Simulation summary

Within HSEsol, the Ca-Pd-Pt-Al compound Ca2PdPt5Al4 (Cmmm) is found to have a volume of 17 Å³ per atom.

Within r²SCAN, the (10-10) surface plane of Co-Au-Cu-Sn compound CoAuCu4Sn6 (P-3m1) (10.6-Å-thick slab) (remark: doubtful) is found to have a density of states within about 0.2 eV of the Fermi level of 0.510 states/eV per atom.

Within PBEsol+DMFT, the zirconium molybdenum silicide ZrMoSi (Pnma) is found to have a largest lasting moment of a d shell in the paramagnet of 0.086 μB, a largest instantaneous moment of a d shell of 1.734 μB and a mass enhancement of the quasiparticles of 1.060.

A Mg substitutional on Zn (Mg(Zn)) in Sr-Pt-Zn compound SrPtZn (P6_3/mmc) (1 out of 8) was studied in r²SCAN, where its lattice constant a equals 4.378 Å, its lattice constant c equals 8.618 Å, its mean distance from the doped site to its 3 nearest neighbours equals 2.579 Å and its change in volume per atom equals 0.997 %.

The (0001) surface plane of yttrium palladium boride Y2Pd6B (R-3m) (18.5-Å-thick slab) was studied in r²SCAN, where its mean distance to the nearest neighbour equals 2.309 Å, its distance between the film's outermost nuclei equals 16.58 Å and its shortest distance between two atoms equals 2.101 Å.

Within GFN1-xTB (tight binding), a neutral S vacancy (site 6 of 7) in a sheet of Nb2Mo3S7Se3 (30-atom cell) is found to have a theoretical widest gap near the Fermi level of 0.348 eV and a theoretical gap between filled and empty levels of 0.000 eV.

Al5AsSe4 (Immm) was studied in GGA-PBEsol, where its formation energy equals -0.5 eV per atom.

the Hf2Zr2CN (100) surface (Cmmm) (11.3-Å-thick slab) was studied in GAM, where its work function equals 3.4 eV.

Within GGA-PBEsol, the (110) surface plane of Ir-Rh-Zn-Sn compound IrRhZnSn (F-43m) (8.8-Å-thick slab) is found to have a surface energy of 1.4 J/m².

The (110) surface of Fe2Ni5 (C2/c) (8.0 Å film) was studied in r2SCAN+rVV10, where its magnetic moment equals 1.4 μB per atom.

Within r²SCAN, InGa2BP4 (Pm) is found to have a bulk modulus of 92 GPa.

Within WC, the (10-10) surface plane of rubidium nickel bromide RbNiBr3 (P6_3/mmc) (12.5-Å-thick slab) (remark: not the ground state; doubtful: it includes the strain energy of another functional's geometry) is found to have a surface energy of 0.1 J/m².

A S substitutional on O (S(O)) (next to 2 Al and 2 Mg) in CaTi2O4-type MgAl2O4 (1 out of 40) was studied in HSE, where its theoretical widest gap near the Fermi level equals 5.513 eV and its theoretical gap between filled and empty levels equals 5.513 eV.

A neutral Ta vacancy in FeTa2O6 (C2/m) (36-atom cell, from the pure elements) was studied in vdW-DF-cx (remark: doubtful: it includes the strain energy of another functional's geometry), where its formation energy equals 7.4 eV.

the silver tin selenide Ag5SnSe6 (C2/m) was studied in HSE, where its density of states within about 0.4 eV of the Fermi level equals 0.350 states/eV per atom.

SrAc2S2H4 (I4/mmm) was studied in LMBJ, where its theoretical widest gap near the Fermi level equals 2.481 eV and its theoretical gap between filled and empty levels equals 2.481 eV.

Within PBEsol+DMFT, the (10-10) surface plane of V-Ir-Ga compound VIrGa (P-62m) (6.2-Å-thick slab) (remark: doubtful: the result may owe much to the strain of another method's geometry) is found to have a largest lasting moment of a d shell in the paramagnet of 1.698 μB, a largest instantaneous moment of a d shell of 2.478 μB and a mass enhancement of the quasiparticles of 2.382.

The (110) surface of SrH4N2 (I41/amd) (9.6 Å film) was studied in optB88-vdW (remark: doubtful: it includes the strain energy of another functional's geometry), where its surface energy equals 0.4 J/m².

Within HSE, the (110) surface of KInSe (Cmcm) (11.8 Å film) is found to have an ionization energy of 4.1 eV.

Zr4CuSe4S4 (F-43m) was studied in GGA-PBEsol, where its lowest optical phonon at the zone centre (negative if imaginary) equals 72.78 cm⁻¹.

The (100) surface plane of barium zinc germanide BaZnGe3 (I4mm) (9.4-Å-thick slab) was studied in GGA-PBEsol, where its theoretical band gap equals 0.0 eV.

the Ta-V-Mn compound Ta2VMn3 (P6_3/mmc) was studied in GAM (remark: doubtful), where its magnetic moment equals 0.7 μB per atom.

the La-Cu-Au compound LaCu2Au (Cmcm) was studied in HSEsol, where its theoretical band gap equals 0.0 eV.

A La substitutional on K (La(K)) in C14 Laves phase KAg2 (1 out of 12) was studied in r2SCAN+D3(BJ)-ATM+SOC, where its density of states within about 0.4 eV of the Fermi level equals 0.329 states/eV per atom.